DFT results

Q: What does GGA-PBEsol give for the band of the O-H stretch of hydrogen-bonded OH bonded to Si (the highest in wavenumber of 3 such; one mode per cell) at the reacting site before the step O-H* + O-Hf(C5H5)(NMe2)2* → (O)2Hf(C5H5)(NMe2)* + HNMe2 (earlier: HfCp(NMe2)3 binds at O-H and loses NMe2 as HNMe2) on amorphous SiO2 surface with 4.1 OH groups per nm² (1.5 nm² cell) (remark: not checked against measurements; one small patch, and a learned potential made the glass)?
A: The infrared intensity (per cell, field normal to the surface) is 53 km/mol.

Task: estimate the r2SCAN+rVV10 result for the band of the skeletal bend at Al bonded to six O (mixed with the Hf-O stretch of O bonded to two Al and Hf; Al-O stretch of O bonded to two Al and Hf; one mode per cell) at the reacting site before the step O-H* + O-HfCl3* → (O)2HfCl2* + HCl (earlier: HfCl4 binds at O-H and loses Cl as HCl) on hydroxylated α-Al2O3(0001) surface with 15.3 bridging OH groups per nm² (1.4 nm² cell) (remark: not checked against measurements).
Answer: infrared intensity (per cell, field normal to the surface) 95 km/mol

Q: What does r2SCAN+rVV10 give for the band of the Si-Cl stretch of Cl bonded to Si (mixed with the motion of the slab's own bonds; one mode per cell) at the reacting site before the step Cl* + H* → HCl(g) (with one atom from each of two neighbouring top atoms that aren't dimerised (SiH-Cl and GeH-H); each site atom also has an outer H) on otherwise H-covered Si(001)-2×1 (2.4 nm² cell) (remark: not checked against measurements; this method's intensities are noisy on Si and Ge, and weak ones by twofold or more)?
A: The infrared intensity (per cell, field normal to the surface) is 24 km/mol.

Q: What does r2SCAN+rVV10 give for the band of the Si-N stretch of NH2 bonded to Si (mixed with the motion of the slab's own bonds; one mode per cell) at the reacting site after the step N-H* + SiMe2(NMe2)2 → N-SiMe(NMe2)2* + CH4 on β-Si3N4(0001) surface terminated with 6.0 NH2 and 6.0 NH per nm² (1.5 nm² cell) (remark: not checked against measurements; the product may have lower forms)?
A: The infrared intensity (per cell, field normal to the surface) is 12 km/mol.

Task: estimate the r2SCAN+rVV10 result for the band of the umbrella of GeH3 bonded to Si (one mode per cell) at the reacting site after the step GeH4(g) → GeH3* + H* (at the two atoms of one dimer (bare Si and bare Si)) on clean Si0.25Ge0.75(001)-2×1 (2.5 nm² cell) (remark: not checked against measurements; this method's intensities are noisy on Si and Ge, and weak ones by twofold or more; the product may have lower forms).
Answer: infrared intensity (per cell, field normal to the surface) 89 km/mol

Task: estimate the rev-vdW-DF2 result for the band of the O-H stretch of hydrogen-bonded OH bonded to two Hf (the lower in wavenumber of 2 such; one mode per cell) at the reacting site after the step O-H* + HfI4 → O-HfI3* + HI on hydroxyl-terminated monoclinic HfO2(-111) with 2.3 terminal and 2.3 bridged OH per nm² (1.3 nm² cell) (remark: not checked against measurements; the product may have lower forms).
Answer: infrared intensity (per cell, field normal to the surface) 29 km/mol